DFT results

## copper gallium oxide (No. 6)
PBEsol results
net magnetic moment: 0.02 μB per atom

## TiAuZn2 (No. 123)
PBEsol results
formation energy: -0.25 eV per atom

## In4AlPSb4 (R3m)
PBEsol results
elastic Debye temperature: 213.1 K

## Dy4SiSe3 (No. 139)
PBEsol results
remark: doubtful: the run may have ended in a false, metastable or unconverged electronic or spin state
volume: 23.9 Å³ per atom

## Mo4InAlC2 (P-6m2)
WC results
calculated band gap: 0.00 eV

## PbHgS2 (No. 156), at 2 GPa
r2SCAN results
volume: 29.1 Å³ per atom

## Zr2MnSi2 (C2/m)
r²SCAN+rVV10 results
density of states within about 0.2 eV of the Fermi level: 0.726 states/eV per atom

## K2NbCl2Br4 (No. 12), at 0.5 GPa
MACE-MPA-0 (machine-learned potential) results
volume: 31.4 Å³ per atom

## Mn6Pd5Ni (No. 71)
r2SCAN results
remark: not the ground state
net magnetic moment: 2.31 μB per atom

## Ca2Cd3Cu2 (No. 12), +1.6% biaxial strain in the (001) plane
BLYP results
density of states within about 0.2 eV of the Fermi level: 0.475 states/eV per atom

## HfRh3B (Pm-3m)
CHGNet 0.3.0 (machine-learned potential) results
volume: 14.1 Å³ per atom

## YGa3 (No. 139)
HISS results
calculated band gap: 0.00 eV

## HgPbMg2Te4 (No. 12)
r2SCAN results
density of states within about 0.2 eV of the Fermi level: 0.192 states/eV per atom

## Mn2Ir3Ge (No. 194)
LDA results
remark: not the ground state; doubtful: it includes the strain energy of another functional's geometry
formation energy: 0.28 eV per atom

## high quartz (silica), +1.6% uniaxial strain along [0001], other dimensions held
PBEsol results
mean electron effective mass: 0.53 electron masses
expt.: SiO2 (amorphous): electron mass 0.5 m_e (film, tunnelling effective mass, thermally grown thin oxide, Fowler-Nordheim tunnelling)

## CdPb4Se5 (I4/mmm)
HSE12s results
calculated band gap: 0.79 eV